DFT results

Within HSE06 hybrid DFT, Ba2 O6 Sb1 Ta1 [C2/m] is found to have a density of 7.341 g/cm³, a mean distance to the nearest neighbour of 2.166 Å, a lattice constant a of 10.36 Å, a lattice constant b of 5.980 Å, a lattice constant c of 6.029 Å and a β of the conventional cell of 125.4 °.
O3 Sb1 Sr1 [C2/m] was studied in DFT (PBEsol), where its density equals 5.993 g/cm³, its mean distance to the nearest neighbour equals 2.134 Å, its lattice constant a equals 10.07 Å, its lattice constant b equals 5.843 Å, its lattice constant c equals 5.909 Å and its β of the conventional cell equals 124.9 °.